Computed values

## MoPd6Al in P4/mmm
OFR2 results
D(E) averaged from about 0.4 eV below to about 0.4 eV above EF: 0.622 states/eV per atom
spin polarisation near the Fermi level: 23.56 %
maximum atom-resolved spin moment: 0.690 μ_B

## TaNi3 in Pm-3n, no. 223, neutral vacant Ni site (VNi), 32-atom cell
r2SCAN results
D(E) averaged from about 0.4 eV below to about 0.4 eV above EF: 0.812 states/eV per atom

## ZnIn2 in Fm-3m, no. 225, neutral antisite Zn on the In sublattice (ZnIn), 24-atom cell
r2SCAN results
remark: doubtful
D(E) averaged from about 0.4 eV below to about 0.4 eV above EF: 0.329 states/eV per atom

## Pd2GeSi in P4mm, no. 99
r2SCAN+D3(BJ) results
D(E) averaged from about 0.4 eV below to about 0.4 eV above EF: 0.255 states/eV per atom

## TiTaW2 in P4mm, no. 99, neutral vacant Ti site (VTi), 32-atom cell
PBEsol results
D(E) averaged from about 0.4 eV below to about 0.4 eV above EF: 1.011 states/eV per atom

## CaPt2In7 in I4/mmm, no. 139, neutral vacant In site (VIn) (5-fold site), 30-atom cell
r2SCAN results
D(E) averaged from about 0.4 eV below to about 0.4 eV above EF: 0.386 states/eV per atom

## CaMg2Au2 in P4/mmm, no. 123, neutral antisite Mg on the Au sublattice (MgAu), 30-atom cell
optPBE-vdW results
D(E) averaged from about 0.4 eV below to about 0.4 eV above EF: 0.476 states/eV per atom

## rock salt ZrC in Fm-3m, no. 225
HSE06 results
D(E) averaged from about 0.4 eV below to about 0.4 eV above EF: 0.107 states/eV per atom

## Cu2GeTe3 in Imm2, no. 44, Cd incorporated on the Cu sublattice (CdCu), 25% Cd
HSE06 results
D(E) averaged from about 0.4 eV below to about 0.4 eV above EF: 0.112 states/eV per atom

## Ti4Ga2CN in P-3m1, no. 164, vanadium incorporated on the Ti sublattice (next to 3 C), 1 in 16
LDA results
D(E) averaged from about 0.4 eV below to about 0.4 eV above EF: 0.413 states/eV per atom

## Ta2Nb4CN5 in P-6m2, no. 187, neutral N self-interstitial (N_{i}), 48-atom cell
vdW-DF3-opt2 results
D(E) averaged from about 0.4 eV below to about 0.4 eV above EF: 0.198 states/eV per atom

## Ni9Si2Sb in P4/mmm, no. 123, Co incorporated on the Ni sublattice (CoNi) (site 2 of 4), 5.56% Co
mBEEF results
D(E) averaged from about 0.4 eV below to about 0.4 eV above EF: 0.638 states/eV per atom